Calculated properties

Task: estimate the r2SCAN+rVV10 result for TbVO3 [Pnma].
Answer: compression modulus 208 GPa

Q: What does r2SCAN+rVV10 give for Cd5TeS4 [I-4m2]?
A: The compression modulus is 58 GPa.

Q: What does r2SCAN give for Rh36PtSn23 [R3]?
A: The compression modulus is 162 GPa.

Q: What does r2SCAN+U give for AgNi7Ta16O48 [P-1]?
A: The compression modulus is 207 GPa.

Q: What does r2SCAN give for Dy3CrO6 [R-3]?
A: The compression modulus is 166 GPa.

Q: What does r2SCAN give for Hf2TcRu [Fm-3m]?
A: The compression modulus is 204 GPa.

Task: estimate the r2SCAN result for Ir2ZrIn [I4/mmm].
Answer: compression modulus 211 GPa

Task: estimate the r2SCAN result for LiRu2O6 [P42/mnm].
Answer: compression modulus 162 GPa

Q: What does r2SCAN+rVV10 give for SrTm2O4 [Pnma]?
A: The compression modulus is 138 GPa.

Q: What does r2SCAN give for La16CuO16Se3S8 [Cm]?
A: The compression modulus is 76 GPa.

Task: estimate the PBEsol result for CrZr7(P2O7)8 [P-1].
Answer: compression modulus 42 GPa

Task: estimate the r2SCAN result for KAu2Cd4 [I4/mmm].
Answer: compression modulus 60 GPa

Task: estimate the r2SCAN+U result for BaNpO4 [Pbcm].
Answer: compression modulus 102 GPa

Task: estimate the r2SCAN+U result for ZnMnSnO4 [P4122].
Answer: compression modulus 154 GPa

Task: estimate the LDA result for La3Te2S [P-3m1].
Answer: compression modulus 74 GPa

Task: estimate the r2SCAN result for CaY2O4 [Cmcm].
Answer: compression modulus 130 GPa

Task: estimate the r2SCAN+rVV10 result for CsMgCl3 [P63/mmc].
Answer: compression modulus 20 GPa

Q: What does r2SCAN+U give for SrZnNi(PO4)2 [P-1]?
A: The compression modulus is 92 GPa.

Task: estimate the r2SCAN result for Ti7SiN8 [Fm-3m].
Answer: compression modulus 290 GPa

Q: What does PBEsol give for Sc2Ni2Sn [P4/mbm]?
A: The compression modulus is 114 GPa.

Q: What does r2SCAN give for Co5Ru11 [P4/mmm]?
A: The compression modulus is 234 GPa.

Q: What does r2SCAN+D4 give for CdC2N2H10Cl4 [P21/c]?
A: The compression modulus is 28 GPa.

Q: What does r2SCAN give for Fe12CoGe3 [Pm-3m]?
A: The compression modulus is 160 GPa.

Q: What does LDA give for YTa3N6 [Pnma]?
A: The compression modulus is 223 GPa.